1. MgCdSSe (P3m1), -1.5% biaxial strain in the (0001) plane, other dimensions held: TASK calculated min. direct gap 3.122 eV
2. zirconium monogermanide (Cmcm), +1.5% biaxial strain in the (001) plane: HSE12 calculated E$_g$ 0.0 eV; vs observed: unstrained ZrGe (Pnma): band gap 0 eV (metallic, no gap)
3. AuCuGa$_2$O$_4$ (P$\bar{6}$m2), on the lattice of AgCuGa2O4: hybrid DFT (HSE06) calculated E$_g$ 1.4 eV
4. KLiCu$_2$Br$_4$ (I222): hybrid DFT (HSE06) E$_{form}$ -1.2 eV/atom
5. wurtzite-derived zinc silicon nitride, -0.5% biaxial strain in the (001) plane: hybrid DFT (HSE06) calculated min. direct gap 5.232 eV
6. Ga2Al3P2Sb3 (R3m), at 6 GPa: r²SCAN+SOC V/N 24 Å³/atom
7. TiNi$_5$ (Cmmm): hybrid DFT (HSE06) (remark: without LO-TO splitting) highest Γ-point phonon frequency 277 cm^-1
8. ordered Si$_{0.875}$Sn$_{0.125}$ (I$\bar{4}$2m): hybrid DFT (HSE06) V/N 22 Å³/atom
9. Y$_2$InGaN$_4$ (Amm2): DFT (r2SCAN) calculated E$_g$ 0.8 eV
10. TiV$_3$C$_4$ (Pmm2): r²SCAN+rVV10 density of states within about 0.4 eV of the Fermi energy 0.544 states/eV per atom
11. V$_3$Cu$_2$ (I4/mmm): mBEEF V/N 12 Å³/atom
12. Zn$_2$Sn$_2$SSe$_2$Te (Pmm2): DFT (r2SCAN) (remark: without LO-TO splitting) highest Γ-point phonon frequency 209 cm^-1